With PBE+D3(BJ), we obtain for 1T-PtSe2 (-0.75% biaxial strain in the (0001) plane) a near-Fermi-level density of states (DOS, window half-width ≈ 0.2 eV) of 0.244 states/eV per atom, a strain energy of 1.357 meV per atom and a mean in-plane normal stress in the tension-positive convention of -1.469 GPa.
With r²SCAN+rVV10, we obtain for Sn2S2SeTe in P3m1 a near-Fermi-level density of states (DOS, window half-width ≈ 0.2 eV) of 0.209 states/eV per atom.
With DFT (PBEsol), we obtain for chalcopyrite AgGaSe2 in I-42d (+4.5% biaxial strain in the (001) plane) an out-of-plane strain ε_⊥ for the (001) orientation of -6.943 %.
With DFT (PBE), we obtain for CoNi2Cu2 in R3m (+1% biaxial strain in the (0001) plane) a near-Fermi-level density of states (DOS, window half-width ≈ 0.2 eV) of 0.997 states/eV per atom, a spin polarisation near the Fermi level of -62.30 %, a maximum site-projected spin moment of 1.668 μ_B, a strain energy of 2.546 meV per atom and a mean in-plane normal stress in the tension-positive convention of 3.474 GPa.
Calculations on LiV3O2F6 in P2_1/c with PBE+U yield a ΔH_f of -3.06 eV per atom.
As measured, FeMnGe (P63/mmc) has a = 4.104, c = 5.224 Å (Ni2In type). With DFT (PBEsol), we obtain for the iron manganese germanide FeMnGe in P6_3/mmc a theoretical density of 8.348 g/cm^3, a ⟨d_NN⟩ of 2.413 angstrom, a lattice parameter along the a axis of 4.124 angstrom, a unit-cell edge length c of 4.955 angstrom and a ⟨d_NN⟩ (Mn site, 11-fold coordination) of 2.564 angstrom.
As measured, AgZn (Pm-3m) has a = 3.162 Å (CsCl type (B2)). With DFT (PBE), we obtain for β′-AgZn a theoretical density of 8.908 g/cm^3, a ⟨d_NN⟩ of 2.758 angstrom, a lattice parameter along the a axis of 3.185 angstrom and a ⟨d_NN⟩ (Zn site, 8-fold coordination) of 2.758 angstrom.
With MACE-MPA-0 (machine-learned potential), we obtain for Cs2PdI6 in Fm-3m (-1% uniaxial strain along [110]) (remark: without LO-TO splitting) a highest-frequency Γ mode without LO–TO splitting of 183 1/cm.
Calculations on Mg2PbSbBr3 in P4/mmm with MACE-MPA-0 (machine-learned potential) yield a volume per atom of 31.1 Å3/atom.
Calculations on PdAg3 in I4/mmm (+3% uniaxial strain along [001], other dimensions held) with EAM (force field) yield a minimum optical phonon frequency ω_min at the Γ point (imaginary modes negative) of 104.0 1/cm.
With PET-MAD-S 1.6 (machine-learned potential), we obtain for hexagonal-diamond Ge a minimum optical phonon frequency ω_min at the Γ point (imaginary modes negative) of 60.46 1/cm.
With DFT-LDA, we obtain for a 2D sheet of calcium chloride CaCl2 (-1.5% uniaxial strain in its plane, at right angles to a shortest lattice vector) (remark: doubtful) a m_h* (harmonic average over directions) of 2.918 m0.
With PBE+D3(BJ), we obtain for Bi2SbTe3 in P3m1 a calculated bandgap energy of 0.00 eV.
With DFT (PBEsol), we obtain for ZnGaAlSe4 in I-4 (at 0.5 GPa) a calculated bandgap energy of 1.91 eV.
Calculations on BAl3P2As2 in Pmm2 with DFT (PBEsol) yield a volume per atom of 19.2 Å3/atom.
Calculations on the molybdenum tungsten oxide MoWO5 in Amm2 with vdW-DF yield a ΔH_f of -2.19 eV per atom.
With DFT (PBEsol), we obtain for the Ni-Cu-Sn compound Ni2CuSn in Fm-3m a ΔH_f of -0.18 eV per atom.
Calculations on the barium calcium ruthenium oxide BaCaRu2O6 in I-42m with DFT (PBE) yield a theoretical density of 6.280 g/cm^3, a ⟨d_NN⟩ of 2.128 angstrom, a lattice parameter along the a axis of 5.583 angstrom, a unit-cell edge length c of 8.066 angstrom and a ⟨d_NN⟩ (Ba site, 8-fold coordination) of 2.748 angstrom.
With DFT (PBEsol), we obtain for the chromium manganese iron boride Cr4MnFeB4 in P4/m a near-Fermi-level density of states (DOS, window half-width ≈ 0.2 eV) of 0.769 states/eV per atom, a spin polarisation near the Fermi level of 2.17 % and a maximum site-projected spin moment of 1.452 μ_B.
With DFT (PBEsol), we obtain for RuNiSi2 in P21 a volume per atom of 12.0 Å3/atom.
Calculations on the cadmium magnesium zinc telluride Cd2MgZnTe4 in Ama2 with DFT (PBE) yield a ΔH_f of -0.55 eV per atom.
With HSE06@PBE, we obtain for the indium gallium selenide InGa3Se4 in P3m1 a calculated bandgap energy of 1.23 eV.
Calculations on In2PSb in P3m1 with PBE+D3 (remark: doubtful) yield a polycrystalline shear modulus in the Voigt-Reuss-Hill approximation of 21.29 GPa, a Young's modulus (Voigt–Reuss–Hill average) of 55.56 GPa, a c11 of 75.69 GPa, a c12 of 38.28 GPa, a c13 of 24.70 GPa and a c33 of 101.3 GPa.
With WC, we obtain for AgPt3 in Pm-3m (on the lattice of CuPt3) a near-Fermi-level density of states (DOS, window half-width ≈ 0.2 eV) of 0.819 states/eV per atom.
With PET-MAD-S 1.6 (machine-learned potential), we obtain for the niobium titanium oxide NbTi3O8 in C2/m (+2.4% biaxial strain in the (100) plane, other dimensions held) a strain energy of 18.53 meV per atom and a mean in-plane normal stress in the tension-positive convention of 11.00 GPa.
Calculations on BiSeBr in Pnma (on the lattice of BiSBr) with r²SCAN+D3(BJ) yield a CBM effective mass of 0.32 m0.
With r2SCAN meta-GGA, we obtain for Al2PAs in P-4m2 a volume per atom of 21.6 Å3/atom.
Calculations on the barium bismuth niobium oxide Ba2BiNbO6 in P4/mmm with revPBE yield a volume per atom of 16.7 Å3/atom.
Calculations on the cadmium mercury telluride Cd2HgTe3 in I-4m2 with HSE06@PBE yield a calculated bandgap energy of 0.89 eV.
With PET-MAD-S 1.6 (machine-learned potential), we obtain for the indium gallium aluminum nitride InGa3Al2N6 in P3m1 (-1.2% biaxial strain in the (0001) plane) a volume per atom of 11.5 Å3/atom.
Calculations on the calcium tin oxide CaSnO3 in R-3 (+1% uniaxial strain along [0001]) with DFT (PBEsol) yield a strain energy of 0.479 meV per atom and a uniaxial stress σ (positive in tension) of 1.381 GPa.
With DFT-LDA, we obtain for Al2NP in P3m1 a volume per atom of 14.6 Å3/atom.